DFT results

With DFT-r2SCAN, we obtain for Mg6Ag5Sn [Immm, #71] a spectral width of the hyperbolic regime of 0.00 eV and an absorptive part ε2 of the interband dielectric function averaged from 800 to 2500 nm of 53.